We ran DFT-HSE06 on a Si atom (bonded to 1 F at 1.60 Å, 1 O at 1.64 Å and 2 Si at 2.35 to 2.37 Å; bonded to the added F; 2.7 Å into the Si from the interface) at a regular Si-Si bond with added 2 F (charge 0; 1.1 Å into the Si from the interface) in a stack of SiO2 on Si(001) (model 2) (remark: one small model of the interface) and found that its Si IAO charge (ground state) is 1.10 e.
We ran ωB97M-V//ωB97X-D3(BJ) on gaseous AlCl(NHMe) (name: chloro(methylamido)aluminium) and found that its aluminum 3s content of the orbital containing the added electron in the relaxed negative ion is 50 %, its aluminum 3p content of the orbital containing the added electron in the relaxed negative ion is 25 %, its chlorine 3p content of the orbital containing the added electron in the relaxed negative ion is 9 %, its residual weight of the relaxed anion's extra-electron orbital after projecting out the occupied free-atom shells is 6 % and its rms radius of the added electron's orbital at the anion equilibrium geometry is 2.0 angstrom.